Q: What does r²SCAN give for Ca3La (space group P4/nmm)?
A: The electric field gradient Vzz at La is 1.04 ×10²¹ V/m², the η of the EFG at La is 0.43, the magnitude of CQ(La) is 5.16 MHz and the highest NQR transition frequency for La is 1.09 MHz.

Q: What does r²SCAN give for NbO2 (space group P21/c)?
A: The ρλ along the worst axis is 182 ×10⁻¹⁶ Ω m².

Task: estimate the r²SCAN+rVV10 result for KHg2F6 (space group C2/m).
Answer: magnitude of CQ(Hg) 238 MHz and highest NQR transition frequency for Hg 125 MHz

Q: What does r²SCAN give for SrCa2Al2 (space group C2/m)?
A: The ρλ along the worst axis is 43.3 ×10⁻¹⁶ Ω m².

Q: What does r²SCAN give for orthorhombic TaPt5 (space group Cmmm)?
A: The η of the EFG at Ta is 0.57.

Task: estimate the r²SCAN shifted to the HSE06 gap result for orthorhombic Ca2NbO4 (space group Pbam).
Answer: theoretical optical absorption onset relative to Eg 0.04 eV, direct optical absorption onset E_onset at 10 μm⁻¹ 3.21 eV, direct absorption coefficient at 589 nm 2.0 per μm and η_max of an ideal 0.5 μm thick solar cell (direct transitions only) 14.9 %

Q: What does r²SCAN give for the 193Ir Mössbauer spectrum of CaLaIrGa (space group Amm2)?
A: The quadrupole splitting ΔEQ of Ir is -4.67 mm/s, the electric field gradient Vzz at Ir is -28.4 ×10²¹ V/m² and the η of the EFG at Ir is 0.65.

Q: What does r²SCAN give for monoclinic ordered Ga0.125Al0.875N (space group Cm)?
A: The NLO coefficient d_powder is 1.21 pm/V, the max. d_SHG (all polarizations parallel) is 2.49 pm/V and the Miller's rule coefficient Δ is 0.032 pm/V.

Q: What does r²SCAN with spin–orbit coupling give for tetragonal Mn2CoSi (space group I4/mmm)?
A: The magnetic anisotropy energy density is 0.28 MJ/m³, the magnetocrystalline anisotropy energy is 0.026 meV per magnetic atom, the magnetic anisotropy field HK is 0.91 T, the magnetic hardness parameter √(K/(μ₀M_s²)) is 0.77 and the upper bound on (BH)_max is 116 kJ/m³.

Q: What does r²SCAN give for cubic Zn4B6O12Te (space group I-43m) (absolute temperature 600 K)?
A: The lattice thermal conductivity is 6.6 W/(m K), the lattice thermal conductivity of a polycrystal with 100 nm grains is 4.1 W/(m K) and the phonon thermal diffusivity Dph is 1.9 mm²/s.

Q: What does r²SCAN+rVV10 give for monoclinic Ba4RhPt (space group C2/c)?
A: The heat of formation is -0.4 eV per atom.

Task: estimate the r²SCAN result for tetragonal Ba3Zn (space group P4/mmm).
Answer: V/N 49 Å^3/atom

Q: What does r²SCAN with spin–orbit coupling give for monoclinic BiRe2O6 (space group C2/c) (remark: The undoped crystal's own electrons and holes change the coefficient by 10 μV/K or more up to 10²¹ per cm³ at 300 K, up to 10²¹ at 600 K and up to 10²¹ at 900 K, and the second set's often at heavier doping and lower temperature too. Those values, of which some even have their sign reversed, hang on the overlap, and on giving electrons and holes the same relaxation time. r2SCAN can close a real gap. HSE06 gives these bands no gap)?
A: The Seebeck coefficient S of the undoped material in its most conductive direction at 300 K is -8 μV K⁻¹, the Seebeck coefficient S of the undoped material in its most conductive direction at 600 K is -7 μV K⁻¹ and the Seebeck coefficient S of the undoped material at 900 K along the axis of second-highest conductivity is -3 μV K⁻¹.

Q: What does r²SCAN give for orthorhombic Ca2Rh3Ir2B4 (space group Fmmm)?
A: The magnitude of CQ(Ir) is 590 MHz and the highest NQR transition frequency for Ir is 301 MHz.

Task: estimate the HSE result for trigonal LiBaHgF6 (space group P312).
Answer: largest sphere-integrated Hg moment magnitude 0.34 μB and largest sphere-integrated F moment magnitude 0.18 μB

Task: estimate the r²SCAN+rVV10 result for Sr2GeSe2S2 (space group Ama2).
Answer: rms vibrational amplitude of Sr in the a direction at 298 K 0.122 angstrom, b-axis RMS displacement of Sr at 298 K 0.121 angstrom, root-mean-square displacement of strontium along the c axis at 298 K 0.114 angstrom, rms vibrational amplitude of Ge in the a direction at 298 K 0.093 angstrom, b-axis RMS displacement of Ge at 298 K 0.101 angstrom and root-mean-square displacement of germanium along the c axis at 298 K 0.091 angstrom

Q: What does r²SCAN with HSE06 band edges give for interstitial silver in monoclinic AgMoO2(PO4) (space group P21/c) (Δμ at the growth limit of lowest defect ΔHf)?
A: The midgap formation energy is -0.01 eV.

Task: estimate the r²SCAN+rVV10 result for tetragonal BaIrSi (space group P4/nmm).
Answer: Ba 5d contribution to N(EF) in states per eV per Ba atom 0.70, Ir 5d contribution to N(EF) in states per eV per Ir atom 0.20 and Si 3p contribution to N(EF) in states per eV per Si atom 0.18

Q: What does r²SCAN with spin–orbit coupling give for Fe2Ni3Pt (space group C2/m)?
A: The magnetic anisotropy energy density is 0.20 MJ/m³, the magnetocrystalline anisotropy energy is 0.017 meV per magnetic atom, the magnetic anisotropy field HK is 0.35 T, the magnetic hardness parameter √(K/(μ₀M_s²)) is 0.35 and the upper bound on (BH)_max is 293 kJ/m³.

Task: estimate the r²SCAN with HSE06 band edges result for vanadium incorporated on the indium sublattice in orthorhombic Ra2In2O5 (space group Ima2) (at (0.25, 0.56, 0.02) on the 4b Wyckoff position) (remark: further charges may be stable).
Answer: classical energy barrier for hole capture by multiphonon emission at charge +1 0.18 eV and vertical emission energy for radiative hole capture by the +1 state 0.79 eV

Task: estimate the r²SCAN+rVV10 with HSE06 band edges result for BaMg2Bi2(10-11) [P-3m1] covered by PbBr2(100) [Pnma] (remark: this method missed its lab check).
Answer: CBO (film relative to the substrate) -0.40 eV

Task: estimate the r²SCAN with spin–orbit coupling result for orthorhombic NbCrSi (space group Pnma).
Answer: magnetic anisotropy energy density 0.11 MJ/m³ and magnetocrystalline anisotropy energy 0.031 meV per magnetic atom

Q: What does r²SCAN+rVV10 give for triclinic (O2)RhF6 (space group P-1)?
A: The C46 is -0.3 GPa and the C56 is 1.2 GPa.

Task: estimate the r²SCAN with spin–orbit coupling result for CrB-type YCo (space group Cmcm).
Answer: magnetic anisotropy energy density 0.014 MJ/m³ and magnetocrystalline anisotropy energy 0.0036 meV per magnetic atom